Simulation summary

RuCo2PtRh2Al6 (space group Pmm2) / PET-OMat-S (machine-learned potential) (remark: without LO-TO splitting) / top zone-centre optical mode: 410 cm⁻¹
NaLiNb2S4 (space group P-3m1) / DFT-PBEsol / direction-averaged hole mass mh (harmonic mean): 0.610 mₑ / VRH shear modulus G: 57.64 GPa / Young's modulus (Voigt–Reuss–Hill average): 141.5 GPa / elastic stiffness c11: 188.6 GPa / elastic stiffness c12: 53.26 GPa
HfTiV2Si4 (space group Pmmm) / DFT-r2SCAN / DOS within ~0.2 eV of EF: 0.614 states/eV per atom
C13H10N4O5 (space group C2) / r2SCAN+D3(BJ) / enthalpy of formation: -0.18 eV per atom